Crystal & Case & Functional & Remark & Increase in potential energy at t = 1.2 fs [eV] & Increase in potential energy at t = 7.1 fs [eV] & Increase in potential energy at t = 13 fs [eV] & Increase in potential energy at t = 19.3 fs [eV] & Increase in potential energy at t = 25.1 fs [eV] & Increase in potential energy at t = 26.9 fs [eV] \\
\hline
Ge(100)-(2×1) surface with all dimers doubly occupied by Cl (one per dimer atom) & one impact of a neutral 25 eV Ar atom, normal-incidence trajectory, lateral offset 0.90 Å from Cl (2.0 Å above top) and 0.65 Å from Ge (at top), T = 0 K, depths from the top host atom (positive into the slab) & r2SCAN molecular dynamics & one trajectory, not a mean & -0.01 & 0.06 & 0.89 & 5.27 & 10.24 & 9.94 \\